According to DFT-r2SCAN, Cu at the coincidence interface of Ir(111) with β-Si3N4(0001) (one solute atom per 1.60 nm², matched at 25:3 surface cells, rotated by 30°, Si3N4 strained by 3.2% and 3.2%) (remark: this method missed its lab check; an idealized interface, with no sites tried inside the Si3N4; may not be fully relaxed; includes a transfer of charge that parted faces wouldn't have) has a Rice-Wang strengthening energy per solute atom (positive = strengthening, negative = embrittling), solute remaining on the Si3N4 surface of 1.16 eV and a segregation-induced change in W_sep per unit area (solute staying on the Si3N4 fracture surface) of 0.12 J m⁻².
According to DFT-r2SCAN, Hf at the coincidence interface of Cu(111) with Ru(0001) (one solute atom per 0.72 nm², matched at 13:12 surface cells, rotated by 16.1°, Ru strained by -2.7% and -2.7%) (remark: this method missed its lab check; an idealized interface, with no sites tried inside the Ru; the conductor would break within itself first) has a Rice-Wang embrittlement energy per solute atom, signed negative for embrittlers and positive for cohesion enhancers, solute ending up on the Ru fracture surface of 0.27 eV and a solute-induced change in work of separation, with the solute on the Ru side after fracture of 0.06 J m⁻².
At the DFT-PBEsol level, Ag at the coincidence boundary between Cu (111) and hexagonal wurtzite AlN (000-1) terminated by N (one solute atom per 0.72 nm², matched at 13:9 surface cells, rotated by 13.9°, AlN strained by -2.2% and -2.2%) (remark: the same calculation in r2SCAN missed its lab check; an idealized interface, with no sites tried inside the AlN; the fracture surfaces are metastable; the conductor would break within itself first) shows a Rice-Wang embrittlement energy per solute atom, signed negative for embrittlers and positive for cohesion enhancers, solute ending up on the Cu fracture surface of -0.48 eV.
At the DFT-r2SCAN level, F at the coincidence interface of Mo(110) with Ti(0001) (one solute atom per 1.05 nm², matched at 15:14 surface cells, rotated by 0.4°, Ti strained by 1.4% and -0.6%) (remark: this method missed its lab check; an idealized interface, with no sites tried inside the Ti; the partner has distorted; a lower, rearranged form isn't counted; the host has moments that may be an artifact) shows a Rice-Wang embrittlement energy per solute atom, signed negative for embrittlers and positive for cohesion enhancers, solute ending up on the Mo fracture surface of -0.34 eV and a solute-induced change in work of separation, with the solute on the Mo side after fracture of -0.05 J m⁻².